First-principles data

Formula  Symmetry  Case  Functional  Remark  Orientationally averaged effective hole mass (harmonic average) [m₀]
LuScSi2O7  C2/c  -  r²SCAN  doubtful  2.791
cubic Cu4NCl  P-43m  -  GGA-PBEsol  doubtful  1.164
GaB3N3P  Pmm2  at 4 GPa  GLLB-SC  doubtful  0.494
monoclinic ordered Ta0.5Nb0.5N  C2  -2.4% uniaxial strain along [100]  WC  -  0.767
orthorhombic In2ScN3  Cmc21  -  GGA-PBE  doubtful  3.464
PbAl2TiO6  P4/mmm  -  GGA-PBE  doubtful  2.243
tetragonal aluminum niobate  P-4m2  at 6 GPa  mBJ  doubtful  1.200
monoclinic ordered In0.5GaAl0.5O3  Cm  +1.6% biaxial strain in the (001) plane, other dimensions held  GGA-PBE  doubtful  7.227